According to HSE06 on r²SCAN+rVV10 geometries, t-Hf<sub>0.5</sub>Zr<sub>0.5</sub>O<sub>2</sub>:Y (P42/nmc) with 12.5% Y on the cation sublattice and 3.12% charge-compensating V_O on the O sublattice (Hf<sub>14</sub>Zr<sub>14</sub>Y<sub>4</sub>O<sub>62</sub> SQS supercell, one configuration, matched to the polar phase's (111) plane at +2% biaxial strain, own lowest-energy orientation) (remark: not checked against measurements; the polar phase is strongly distorted; the tetragonal cell is distorted, and is tetragonal only on average) has a highest filled level relative to the polar Pca21 film's (aligned at the anions) of -0.03 eV and a lowest empty level relative to the polar Pca21 film's (aligned at the anions) of 0.12 eV.
According to HSE06-D3(BJ)//r²SCAN+rVV10, a neutral Se atom on Ge's site in bare germanium (001) wafer surface, 2×1 reconstructed (in-plane supercell area 1.28 nm²) (remark: r2SCAN+rVV10 missed its lab check; includes a rearrangement of the surface; may include the trapping of the dopant's carrier; the dopant has lost some of that site's bonds) has a segregation energy from the ninth atomic layer to the fourth atomic layer (under a dimer row) (negative if favourable) of -1.20 eV.
At the HSE06 on r²SCAN geometries level, Si-site Tl at a full 60° dislocation in Si (Fd-3m) (Burgers vector 1/2⟨110⟩, line along ⟨110⟩, glide plane (111), core structure: glide set, with a 5/7 ring and its core atoms paired along the line, one defect per 15.4 Å of line) (remark: not checked against measurements) shows a most stable charge state (at the core, Fermi level at mid-gap) of -1 e, a most stable charge state (in the bulk, Fermi level at mid-gap) of -1 e and a transition level above the bulk valence band (0/-1, in the bulk) of 0.20 eV.
At the r²SCAN on r²SCAN+rVV10 geometries level, a C atom (bonded to O and Ru, and to 3 Mo of the surface; one of 2 alike) of intact adsorbed tricarbonyl(1,3-cyclohexadiene)ruthenium on Mo(110), with half a layer of O in threefold hollows (2×1) (coverage 0.89 per nm²) (remark: a bond of the surface opens) shows a Bader charge of C (ground state) of -0.02 e, a Bader charge of C (with the core hole, counting its charge) of -0.59 e, an adsorbate's gain of Bader electrons with the core hole (which overstates the charge transfer) of 1.06 and a range of the initial-state C 1s shifts over the like atoms (highest less lowest) of 0.19 eV.
According to RPBE//rev-vdW-DF2, the reaction Mo((CH3)3CN)2(N(CH3)2)2* → Mo((CH3)3CN)2(CH3NCH2)(N(CH3)2)* + H* on Si-terminated tetragonal MoSi2(112) precovered with 3.6 I per nm² (slab cell with a surface area of 1.65 nm²) (remark: it binds differently on the clean surface) has an energy of the transition state less that on the clean surface, both relative to the gas of 0.83 eV.
At the r2SCAN level, a Be substitutional on Al (Be<sub>Al</sub>) in alpha-Al<sub>2</sub>O<sub>3</sub> (R-3c) (charge 0, C1 but nearly C3 symmetry, atom: the defect's Be, with 3 O as neighbours) (remark: a nearby empty level may soften the modes too much) shows an on-site force constant (stiffest axis, with all other atoms held) of 19.4 eV/Å², an on-site force constant (middle axis, with all other atoms held) of 17.7 eV/Å² and an on-site force constant (softest axis, with all other atoms held) of 4.81 eV/Å².
At the r2SCAN level, a H interstitial defect (H<sub>i</sub>) in zinc-blende ZnTe (charge -1, C2v symmetry, local vibrational mode: the 2nd highest of 4) shows a share of the mode's kinetic energy (on the defect's H) of 0.99 and an angle of the motion from a ⟨100⟩ direction (for the defect's H) of 2 degrees.
At the LAK on r²SCAN geometries level, an O atom (neighbours Ga at 1.82 Å (which has 3 O), Ga at 1.86 Å (4 O), Zn at 1.96 Å (4 O); 3.21 Å from the defect) at an O vacancy holding one H (charge 0; as H on metal; the missing O was bonded to 1 Ga and 2 Zn; nearest metals Zn at 1.8 Å, Zn at 2.1 Å, Zn at 2.7 Å, Ga at 2.7 Å and Zn at 2.8 Å) in amorphous Ga-Zn mixed oxide with a molar Ga-to-Zn ratio of 1:5 (remark: not checked against measurements; a learned potential made the glass; this form is never the stable one in HSE06) shows an isotropic ¹⁷O hyperfine coupling of -57.4 MHz, a principal ¹⁷O hyperfine value (smallest in size) of -42.7 MHz, a principal ¹⁷O hyperfine value (middle in size) of -43.0 MHz and a principal ¹⁷O hyperfine value (largest in size) of -86.6 MHz.
According to harmonic transition-state theory on r²SCAN+rVV10//rev-vdW-DF2, Al(CH3)2Cl* + RuCl4* → Al(CH3)2Cl2* + RuCl3* on RuAl(110) (Al/Ru termination) (remark: the same calculation in rev-vdW-DF2 missed its lab check on barriers; the energy of spin polarization is rev-vdW-DF2's; close to its periodic image, so may depend on the cell's size; only an estimate, as no saddle converged; the slab's lower magnetic state isn't used; further bonds break past the saddle) has a log10 of the forward rate constant in s⁻¹ (200 °C, per site at unit coverages) of -2.8, a log10 of the forward rate constant in s⁻¹ (300 °C, per site at unit coverages) of 0.0 and a log10 of the forward rate constant in s⁻¹ (400 °C, per site at unit coverages) of 1.9.
According to r2SCAN, an O atom (bonded to 1 Ga and 2 Zn; 3.35 Å from the defect) at interstitial H (charge -1; as H on metal; nearest metals Zn at 1.6 Å, Ga at 1.8 Å, Zn at 2.9 Å, Ga at 3.0 Å and Ga at 3.3 Å) in a-InGaZnO (In:Ga:Zn = 1:1:2) (remark: such values missed their lab check; a learned potential made the glass; usually not the lowest form at this charge; includes a lasting rearrangement of the glass) has a quadrupole coupling C_Q of ¹⁷O of -3.66 MHz and a field-gradient asymmetry η of 0.83.
According to DD-RSH-CAM, Fe on Al's site in Ga7AlAs8 (F-43m) (an ordered alloy) has a distance from the Fe atom to its nearest neighbour, As (charge 0) of 2.47 Å, a displacement of the Fe atom from the lattice site (charge 0) of 0.02 Å, a distance from the Fe atom to its nearest neighbour, As (charge -1) of 2.49 Å and a displacement of the Fe atom from the lattice site (charge -1) of 0.02 Å.
At the HISS level, interstitial H near the Si<sub>2</sub>N<sub>2</sub>O/Si(001) interface (depth 5.6 Å in Si (interface 1), bonded to 2 Si in charge state +1 and to 1 Si in charge state -1) (remark: one site in one model; shallow levels aren't counted; its depth differs with its charge) shows a stable charge with the Fermi level at the VBM of Si of 1 e and a stable charge with the Fermi level at the CBM of Si of -1 e.
At the r2SCAN level, Hf on Mo's site in amorphous MoN (mean over sites) (remark: not checked against measurements; a learned potential made the glass; some hops differ from the host atom's; sites were chosen for an easy hop of the host's atom) shows a binding energy to a neighbouring Mo vacancy (positive if they attract) of 0.43 eV and an activation energy of the vacancy hop relative to Mo's own (barrier difference less binding) of -0.86 eV.
At the HSE06 on r²SCAN geometries level, a Ga atom (bonded to 4 O; 3.19 Å from the defect) at interstitial H (charge -1; as a hydroxyl; nearest metals Ga at 2.4 Å, Ga at 2.4 Å, Ga at 2.5 Å, In at 2.6 Å and Ga at 2.8 Å) in a-InGaZnO (In:Ga:Zn = 1:4:1) (remark: such values missed their lab check; a learned potential made the glass; metals trap two of the electrons, and in HSE06 such forms are almost never as stable as charge +1; includes a lasting rearrangement of the glass) shows a quadrupole coupling C_Q of ⁷¹Ga of 19.4 MHz.
According to PBEsol (partly with r²SCAN force constants) + T-matrix and Boltzmann transport, a Bi substitutional on Ga (Bi<sub>Ga</sub>) in beta-Ga<sub>2</sub>O<sub>3</sub> (C2/m) (oct. Ga site, uncharged, defect conc. 1E20/cm³, direction-averaged) (remark: the same calculation in r2SCAN missed its lab check) has a lattice thermal conductivity at 300 K (with only the defect's mass change) of 13.8 W/(m K) and a lattice thermal conductivity at 300 K (with only the defect's force-constant change) of 12.9 W/(m K).
At the r²SCAN+rVV10 level, the reaction Ta(NMe2)5 → Ta(NMe2)4* + NMe2* (dissociative adsorption) on bare monoclinic HfO2(-111) (1.31 nm² cell) shows a Ta-O distance at the transition state (a bond that the reaction forms) of 2.24 Å, a N-Hf distance at the transition state (a bond that the reaction forms) of 3.14 Å, a Ta-N distance at the transition state (a bond that the reaction breaks) of 2.19 Å and a lower bound on the transition state's imaginary frequency of 44 cm-1.